[r2SCAN] a-SiO2/largely crystalline HfO2 with a layer of (Ge,Gd)O_x, Ge:Gd = 75:25 (remark: a learned potential made the glass): change in threshold voltage = -0.176 V, thickness increase = 2.693 Å, relative energy per cation (crystalline oxide = 0) = 0.174 eV